When one Xe atom in a-SiCN:H with 21 at.% H (modeled as Si46N32C26H28) (at one cell's bottleneck, in a ring of 11 Si, 5 C and 6 N atoms, centred 1.83 Å from the nearest atom of the undisturbed glass, closest contact Xe to H 2.49 Å) is calculated with r2SCAN+rVV10 (remark: not checked against measurements; the glass is a bond-switching model; counted from a lower form of the glass), the diffusion energy barrier ΔE_diff (top of the easiest pathway through the glass, with the lowest-energy site as zero) is 1.82 eV.